First-principles data

formula  system  method  remark  heaped or upright form energy, taken relative to the flat-lying form [eV]
Sb_5 on W(110)-(2×1)-O (0.5 ML, threefold hollow sites)  unreacted with the surface  PBEsol  the same calculation in r2SCAN+rVV10 missed its lab check; the flat form isn't level  1.02
Zn_6 on single-layer MoTe$_2$  unreacted with the surface  HSE06+D3(BJ)//r²SCAN+rVV10  the same calculation in r2SCAN+rVV10 missed its lab check; a larger cell may hold a lower, longer shape  0.13
Sb5 supported on 4H-SiC(0001) with one H bonded to every surface Si atom  unreacted with the surface  rev-vdW-DF2  the same calculation in r2SCAN+rVV10 missed its lab check  -0.86
Fe_6/O-TiN(111) (full O layer on the next N sites)  unreacted with the surface  RPBE  the same calculation in r2SCAN+rVV10 missed its lab check; an idealized termination  -0.75
In_4/β-Mo$_2$N(001) (bare surface)  unreacted with the surface  RPBE  the same calculation in r2SCAN+rVV10 missed its lab check  0.36
a 6-atom Zn cluster on monolayer 1T-SnS2  unreacted with the surface  PBEsol  the same calculation in r2SCAN+rVV10 missed its lab check; the flat form isn't level  -0.08
6-atom tin nucleus on the clean TiC(100) surface  unreacted with the surface  r²SCAN+rVV10  this method missed its lab check; a larger cell may hold a lower, longer shape  1.01
4-atom rhenium nucleus on the clean MgO(100) surface  unreacted with the surface  HSE06+D3(BJ)//r²SCAN+rVV10  the same calculation in r2SCAN+rVV10 missed its lab check; the program warned about an electronic state  0.83
Mn_5 cluster adsorbed on Rh(111)  unreacted with the surface  PBEsol  the same calculation in r2SCAN+rVV10 missed its lab check  1.44
Ru_6 on fully CH$_3$-terminated Si(111) (one CH$_3$ on each top Si atom)  unreacted with the surface  PBEsol  the same calculation in r2SCAN+rVV10 missed its lab check; may include a change of the surface itself; an atom lies within the surface; the lowest form lies wholly beneath the top layer; the flat form isn't level  0.81
a 6-atom Mg cluster on α-cristobalite SiO2(101) with 2.4 OSiMe3 and 2.4 OH per nm²  unreacted with the surface  rev-vdW-DF2  the same calculation in r2SCAN+rVV10 missed its lab check; may include a change of the surface itself; an atom lies within the surface; rests on an intact structure that is metastable against reacting with the surface; the flat form isn't level  -0.61
a 5-atom Pt cluster on bare RuO2(110)  unreacted with the surface  PBEsol  the same calculation in r2SCAN+rVV10 missed its lab check; the slab's magnetism may be an artefact  -0.81